Calculated properties

According to harmonic transition-state theory on rev-vdW-DF2, the reaction MoCp2(NH)* → MoCp2* + NH* on Mo/N-terminated β-Mo2N(001) (remark: this method missed its lab check on barriers; the barrier may be far too high, as the path may not begin at the reactant's lowest pose) has a log10 kb (s⁻¹ per site, unit coverages) at 300 °C of 3.3.
According to harmonic transition-state theory on rev-vdW-DF2, the reaction Ru(EtCp)(dmpd)* → Ru(cyclo[C(CHCH3)CHCHCHCH])(dmpd)* + H* on Ru(0001) (dmpd: 2,4-dimethylpentadienyl) (remark: this method missed its lab check on barriers) has a log10 kb (s⁻¹ per site, unit coverages) at 300 °C of -13.9 and a log10 of the reaction probability per incident gas molecule at 300 °C of 0.0.
At the harmonic transition-state theory on r2SCAN+rVV10//rev-vdW-DF2 level, the reaction TiCpCl3* + H* → TiCl3* + CpH* on Si-terminated C49-TiSi2(021) (axes a < c < b) (remark: the same calculation in rev-vdW-DF2 missed its lab check on barriers; the surface itself rearranges; only an estimate, as no saddle converged) shows a log10 kb (s⁻¹ per site, unit coverages) at 300 °C of -1.9.
At the harmonic transition-state theory on r2SCAN+rVV10//rev-vdW-DF2 level, BH2Cl(a) → BHCl(a) + H(a) on the Rh(211) facet (remark: the same calculation in rev-vdW-DF2 missed its lab check on barriers; the slab's lower magnetic state isn't used) shows a log10 kb (s⁻¹ per site, unit coverages) at 300 °C of 8.6 and a log10 of the reaction probability per incident gas molecule at 300 °C of 0.0.
At the harmonic transition-state theory on optB88-vdW//rev-vdW-DF2 level, TaBr5(a) + Al(a) → TaBr4(a) + AlBr(a) on Al3Ta(110) (Al-terminated) (remark: the same calculation in rev-vdW-DF2 missed its lab check on barriers; the surface itself rearranges; the saddle has no imaginary mode on a rigid slab; a lower path, on which other bonds change too, may exist; further bonds break past the saddle) shows a log10 kb (s⁻¹ per site, unit coverages) at 300 °C of -0.6.
According to harmonic transition-state theory on r2SCAN+rVV10//rev-vdW-DF2, Si2H6* dissociation to SiH3SiH2* + H* on (CH3)3CN/Mo(110) with 1.7 (CH3)3CN species/nm² (cell cross-section 1.75 nm^2) (remark: the same calculation in rev-vdW-DF2 missed its lab check on clean surfaces' barriers; the saddle is mainly another motion than the bond's breaking) has a log10 kb (s⁻¹ per site, unit coverages) at 300 °C of -16.4 and a log10 γ (reaction probability per gas-phase collision with the surface, no blocking by the layer, 300 °C) of -1.2.
According to harmonic transition-state theory on RPBE//rev-vdW-DF2, the reaction tmeda* → CH3N(CH3)CH2CHN(CH3)CH3* + H* on Al/Co-terminated CoAl(110) (tmeda: tetramethylethylenediamine) (remark: the barrier may be too low, as DFT didn't follow the whole path) has a log10 kb (s⁻¹ per site, unit coverages) at 300 °C of 4.9 and a log10 of the reaction probability per incident gas molecule at 300 °C of -13.6.
According to harmonic transition-state theory on RPBE//rev-vdW-DF2, the reaction Al(dmap)(CH3)2* → Al(dmap)(CH3)* + CH3* on Cu(111) (dmap: 1-dimethylamino-2-propoxide) has a log10 kb (s⁻¹ per site, unit coverages) at 300 °C of 7.0 and a log10 of the reaction probability per incident gas molecule at 300 °C of -18.5.
According to harmonic transition-state theory on optB88-vdW//rev-vdW-DF2, the decomposition of surface-bound SiIOCH3 to surface-bound CH3O and SiI on silicon-terminated NbSi2(10-12) (remark: the same calculation in rev-vdW-DF2 missed its lab check on barriers; a pose with a barely broken bond is lower; the barrier may be too low, as DFT didn't follow the whole path) has a log10 kb (s⁻¹ per site, unit coverages) at 300 °C of 5.9.
According to harmonic transition-state theory on rev-vdW-DF2, the reaction Al(C2H5)2(Cp)* → Al(C2H5)(Cp)* + C2H5* on Al-terminated γ-TiAl(110) (remark: this method missed its lab check on barriers; no saddle was found on the path) has a log10 kb (s⁻¹ per site, unit coverages) at 300 °C of 10.2 and a log10 of the reaction probability per incident gas molecule at 300 °C of 0.0.
At the harmonic transition-state theory on optB88-vdW//rev-vdW-DF2 level, the reaction AlH(CH3)2I* → AlH(CH3)2* + I* on Al-terminated Al3Ti(110) (remark: the same calculation in rev-vdW-DF2 missed its lab check on barriers; the path may not begin at the reactant's pose) shows a log10 kb (s⁻¹ per site, unit coverages) at 300 °C of 10.8.
According to harmonic transition-state theory on RPBE//rev-vdW-DF2, the reaction of adsorbed NH with adsorbed O to give adsorbed OH and adsorbed N on the Si-terminated (112) surface of tetragonal MoSi2 (remark: the surface itself rearranges) has a log10 kb (s⁻¹ per site, unit coverages) at 300 °C of 6.5.
At the harmonic transition-state theory on RPBE//rev-vdW-DF2 level, Si3H8* → SiH3SiH2* + SiH3* on the Ni/Si-terminated NiSi(010) surface (b < a < c) (remark: an adsorbate has partly split; a pose with a barely broken bond is lower) shows a log10 kb (s⁻¹ per site, unit coverages) at 300 °C of 0.8.
According to harmonic transition-state theory on RPBE//rev-vdW-DF2, CHOH* dissociation into CH* and OH* on the Si/Ti-terminated Ti5Si3(0001) surface (remark: the program warned about an electronic state; its magnetic state may differ from rev-vdW-DF2's) has a log10 kb (s⁻¹ per site, unit coverages) at 300 °C of -7.6.
At the harmonic transition-state theory on RPBE//rev-vdW-DF2 level, SiH2F* → SiHF* + H* on the Si-terminated tetragonal WSi2(112) surface (remark: the surface itself rearranges) shows a log10 kb (s⁻¹ per site, unit coverages) at 300 °C of 5.5.
At the harmonic transition-state theory on RPBE//rev-vdW-DF2 level, SiCl4(a) → SiCl3(a) + Cl(a) on the W(110) facet (remark: the saddle is mainly another motion than the bond's breaking) shows a log10 kb (s⁻¹ per site, unit coverages) at 300 °C of -10.2 and a log10 of the reaction probability per incident gas molecule at 300 °C of -10.4.
According to harmonic transition-state theory on r2SCAN+rVV10//rev-vdW-DF2, the reaction SiH3SiHSiH3* → SiH3SiH* + SiH3* on Co/Si-terminated CoSi2(110) (remark: the same calculation in rev-vdW-DF2 missed its lab check on barriers; the barrier may be far too high, as the path may not begin at the reactant's lowest pose; no saddle, as the path falls straight to the products) has a log10 kb (s⁻¹ per site, unit coverages) at 300 °C of 2.1.
According to harmonic transition-state theory on RPBE//rev-vdW-DF2, AlH(CH3)2* → AlH(CH3)* + CH3* on acac-precovered, Al-terminated θ-CuAl2(001) (2.2 acac/nm²) (1.83 nm² cell, acac: acetylacetonate) (remark: the surface itself rearranges; the layer rearranges into a higher form than its reference, and a lower one may exist; the layer has a lower arrangement that the search missed; counts from the reactant's rearranged layer) has a log10 kb (s⁻¹ per site, unit coverages) at 300 °C of 13.1.
According to harmonic transition-state theory on RPBE//rev-vdW-DF2, the reaction Ir(EtCp)(cod)* → Ir(cyclo[C(CHCH3)CHCHCHCH])(cod)* + H* on Ir(111) (cod: 1,5-cyclooctadiene) has a log10 kb (s⁻¹ per site, unit coverages) at 300 °C of -5.6 and a log10 of the reaction probability per incident gas molecule at 300 °C of -16.3.
According to harmonic transition-state theory on rev-vdW-DF2, the dissociation of adsorbed SiHCl3 into adsorbed SiCl3 and H on the Co/Si-terminated CoSi(100) surface (remark: this method missed its lab check on barriers; it probably has a faster way to split; an earlier saddle may be higher; further bonds break past the saddle) has a log10 kb (s⁻¹ per site, unit coverages) at 300 °C of 8.7 and a log10 of the reaction probability per incident gas molecule at 300 °C of 0.0.
According to harmonic transition-state theory on optB88-vdW//rev-vdW-DF2, the reaction CHC* → CH* + C* on Al/Sc-terminated Al3Sc(111) precovered with 13.8 N per nm² (cell cross-section 1.16 nm^2) (remark: the same calculation in rev-vdW-DF2 missed its lab check on clean surfaces' barriers; the surface itself rearranges; the layer rearranges into a higher form than its reference, and a lower one may exist; an adsorbed state may be short-lived; an adsorbed atom has sunk below the surface; the layer has a lower arrangement that the search missed; the barrier may be too high, as the path starts above the reactants' lowest state; counts from the reactant's rearranged layer; the top may be too high, as its layer is in a higher form than the reactant's; the layer is metastable) has a log10 kb (s⁻¹ per site, unit coverages) at 300 °C of -9.4.